DFT results

compound & symmetry & functional & remark & excess enthalpy over a mechanical mixture of R-3m YCl and R-3m LaCl [meV/atom] \\
\hline
YLa5Cl6 & Cm, #8 & DFT (LDA) & doubtful: it includes the strain energy of another functional's geometry & -16.09 \\